Calculated properties

## NiCl2/Al(CH3)2Cl/H2 thermal ALD of Ni2Al3 (dosed in that order) on Al-terminated Ni2Al3(10-11), doses: 10 Pa for 2 s then 100 Pa for 10 s then 100 Pa for 10 s, with 5 s purges
a mean-field microkinetic model on r2SCAN+rVV10//rev-vdW-DF2 (worse than guessing on published processes) results
remark: this model missed its lab check; growth may be false or begin too cold, as the functionals may put it too far downhill; growth from the precursor alone may be false; self-limited growth, off the film's composition, with solid C favoured; not yet steady
net Al growth per cycle (200 °C): 0.49 atoms/nm²
net Ni growth per cycle (200 °C): 1.1 atoms/nm²

## thermal ALD of RuAl on Al/Ru-terminated RuAl(110) from Ru(C6H6)(chd), then Al(CH3CH(CH2)CH3)3, doses: 10 Pa for 2 s then 100 Pa for 10 s, with 5 s purges, chd: 1,3-cyclohexadiene
a mean-field microkinetic model on r2SCAN+rVV10//rev-vdW-DF2 (worse than guessing on published processes) results
remark: this model missed its lab check; the model has no sink for the precursor's carbon, so any that stays limits growth; the slab's lower magnetic state isn't used; the cycles deposit an excess of the co-reactant's metal, with solid C favoured
net Al growth per cycle (100 °C): 91 atoms/nm²
net Ru growth per cycle (100 °C): 0.00 atoms/nm²

## thermal ALD of NiAl on Al/Ni-terminated NiAl(110) from Ni(tmeda)Cl2, then Al(CH3CH(CH2)CH3)3, doses: 10 Pa for 2 s then 100 Pa for 10 s, with 5 s purges, tmeda: tetramethylethylenediamine
a mean-field microkinetic model on rev-vdW-DF2 (worse than guessing on published processes) results
remark: this model missed its lab check; the model has no sink for the precursor's carbon, so any that stays limits growth; no growth of NiAl, with solid C favoured; that may be false, as this functional puts deposition too far uphill
net Al growth per cycle (100 °C): 0.00 atoms/nm²
net Ni growth per cycle (100 °C): 0.00 atoms/nm²